When a Ga atom (bonded to 4 O at 1.82 to 1.86 Å) in amorphous InGaZnO4 (defect-free, quenched sample 4) is calculated with DFT (r2SCAN) (remark: such values missed their lab check; a learned potential made the glass), the C_Q(⁷¹Ga) is -11.7 MHz and the EFG asymmetry parameter η is 0.42.